First-principles data

Task: estimate the HSE result for α-Sb₂O₃.
Answer: theoretical band gap 4.34 eV
As measured, it has a band gap of 4.2 eV (senarmontite).

Task: estimate the an optimally tuned hybrid with spin-orbit coupling result for RuCa₂H₄ in Cmcm.
Answer: theoretical band gap 1.31 eV